At the CCSD(T)//ωB97X-D3(BJ) level, dissociative electron capture by gaseous GeCl<sub>4</sub>(NH<sub>3</sub>) to give GeCl<sub>3</sub>(NH<sub>3</sub>) + Cl⁻ (remark: not checked against measurements) shows a reaction threshold energy from thermochemistry at 0 K of -0.07 eV.
According to PBE0-D3(BJ) on r2SCAN+rVV10 geometries, the reaction Zn-O + CH3OH → Zn-OCH3 + H-O of one molecule with one Zn-O bond in InGaZnO<sub>4</sub> (amorphous) (at a single typical bond 1.99 Å long, where the attacked zinc has 5 Zn–O bonds and the leaving oxygen has 3 O–Zn and 1 O–Ga bonds, the reacting one at 101°, 105° and 132° to the others) (remark: barely checked against measurements; a learned potential made the glass; other bonds change too; probably about 0.2 eV too low, to judge by coupled cluster on molecules; the search is unsure in glasses with a metal; a higher saddle may lie on the way) has a transition-state energy relative to the gas-phase molecule and pristine glass of 3.80 eV and an activation energy E<sub>a</sub> from the lowest-energy pre-reaction state at the bond of 0.29 eV.